First-principles data

According to hybrid DFT (HSE06), the $\mathrm{Nb_{Zr}}$ defect in m-ZrO$_2$ (q = -1, S = 1, approximate C1 symmetry) has a combined contribution of all niobium atoms to the net spin magnetisation of 1.47 electrons, a combined contribution of all oxygen atoms to the net spin magnetisation of 0.41 electrons and a combined contribution of all zirconium atoms to the net spin magnetisation of 0.12 electrons.